Calculated properties

| crystal | case | functional | remark | change in Gibbs energy on reaction at 25 °C [kJ mol⁻¹] |
|---|---|---|---|---|
| reaction of HF with SiF2(OSiH3)2 in water to give SiF3(OSiH3) and SiH3(OH) | undissociated molecules at 1 mol/L in pure water, no explicit solvent | r2SCAN-D4/SMD//B3LYP-D4 | checked against only a few measurements; the continuum hydrates HF too weakly | -17.3 |
| reaction of HF with InCl2(AsH2)(H2O) in water to give AsH3 and InFCl2(H2O) | undissociated molecules at 1 mol/L in pure water, no explicit solvent | ωB97M-V/C-PCM//B3LYP-D4 | checked against only a few measurements | 18.4 |